Computed values

orthorhombic PtCu<sub>3</sub> in Cmmm by optPBE-vdW → DOS within ~0.2 eV of E<sub>F</sub> 0.333 states/eV per atom, mean magnitude of the group velocity on the Fermi surface 7.065 10⁵ m/s